Calculated properties

Na3Co(NO2)6 [R-3, #148]
functional: r2SCAN+U
single-crystal elastic constant C11: 53.1 GPa
single-crystal elastic constant C12: 24.2 GPa
single-crystal elastic constant C13: 22.3 GPa
single-crystal elastic constant C33: 63.2 GPa
single-crystal elastic constant C44: 20.9 GPa
single-crystal elastic constant C14: 6.8 GPa

Sr2NiIr3Ga4 [P-4m2]
functional: r2SCAN meta-GGA
single-crystal elastic constant C11: 161 GPa
single-crystal elastic constant C12: 73.1 GPa
single-crystal elastic constant C13: 104 GPa
single-crystal elastic constant C33: 161 GPa
single-crystal elastic constant C44: 42.5 GPa
single-crystal elastic constant C66: 34.5 GPa

CeRh2P2 [P4/nmm, #129]
functional: r2SCAN meta-GGA
single-crystal elastic constant C11: 251 GPa
single-crystal elastic constant C12: 106 GPa
single-crystal elastic constant C13: 118 GPa
single-crystal elastic constant C33: 271 GPa
single-crystal elastic constant C44: 85.9 GPa
single-crystal elastic constant C66: 49.3 GPa

CsMgCoH6 [P312, #149]
functional: r2SCAN meta-GGA
single-crystal elastic constant C11: 66.2 GPa
single-crystal elastic constant C12: 23.7 GPa
single-crystal elastic constant C13: 12.4 GPa
single-crystal elastic constant C33: 58.0 GPa
single-crystal elastic constant C44: 8.3 GPa
single-crystal elastic constant C15: -3.5 GPa

Co3Ti(PO4)4 [Pm, #6]
functional: r2SCAN+U
single-crystal elastic constant C44: 54.8 GPa
single-crystal elastic constant C55: 48.2 GPa
single-crystal elastic constant C66: 38.3 GPa
single-crystal elastic constant C15: -0.2 GPa
single-crystal elastic constant C25: 2.9 GPa
single-crystal elastic constant C35: -9.0 GPa

SrBi2SnO6 [R3]
functional: r2SCAN meta-GGA
remark: elastically unstable
single-crystal elastic constant C11: 117 GPa
single-crystal elastic constant C12: 125 GPa
single-crystal elastic constant C13: 38.3 GPa
single-crystal elastic constant C33: 85.3 GPa
single-crystal elastic constant C44: 19.9 GPa
single-crystal elastic constant C14: -6.3 GPa

YSc3Zr2N6 [C2/m, #12]
functional: r2SCAN meta-GGA
single-crystal elastic constant C44: 167 GPa
single-crystal elastic constant C55: 161 GPa
single-crystal elastic constant C66: 163 GPa
single-crystal elastic constant C15: 0.1 GPa
single-crystal elastic constant C25: -2.0 GPa
single-crystal elastic constant C35: 2.1 GPa

Sc5Cr2C7 [Cmmm]
functional: r2SCAN meta-GGA
single-crystal elastic constant C44: 135 GPa
single-crystal elastic constant C55: 55.5 GPa
single-crystal elastic constant C66: 87.6 GPa

Sr2In2O5 [C2/m]
functional: r2SCAN meta-GGA
single-crystal elastic constant C11: 195 GPa
single-crystal elastic constant C12: 116 GPa
single-crystal elastic constant C13: 54.2 GPa
single-crystal elastic constant C22: 199 GPa
single-crystal elastic constant C23: 104 GPa
single-crystal elastic constant C33: 205 GPa

Ti2Pd3Pt [Cmmm, #65]
functional: r2SCAN meta-GGA
single-crystal elastic constant C44: 84.2 GPa
single-crystal elastic constant C55: 109 GPa
single-crystal elastic constant C66: 109 GPa

Sr3Cu2Au4 [C2/m, #12]
functional: r2SCAN meta-GGA
single-crystal elastic constant C11: 82.7 GPa
single-crystal elastic constant C12: 53.1 GPa
single-crystal elastic constant C13: 36.3 GPa
single-crystal elastic constant C22: 108 GPa
single-crystal elastic constant C23: 53.8 GPa
single-crystal elastic constant C33: 83.7 GPa

calcium dodecahydro-closo-dodecaborate [C2/c, #15]
functional: r2SCAN meta-GGA
remark: elastically unstable
single-crystal elastic constant C46: 1.7 GPa